First-principles data

| formula | system | functional | remark | ground-state QTAIM charge of Mo [e] | net Bader charge of the core-ionized molybdenum atom, core-hole charge included [e] |
|---|---|---|---|---|---|
| Mo(110)-(2×1) with 0.5 ML of O in threefold hollow sites | surface Mo atom (bonded to 2 O and 10 Mo, and to C of the adsorbate; 1.0 Å below the adsorbate-free surface's top heavy atom) beside reacted HfCp2Me2 (split into C11H13Hf (on O) and CH3 (on Mo)), surface concentration Γ = 0.89 nm⁻² | r2SCAN on r2SCAN+rVV10 geometries | other products may be lower | 0.68 | 0.23 |